DFT results

Hf1 Lu2 O5 in #63
functional: DFT-r2SCAN
bulk modulus K: 163 GPa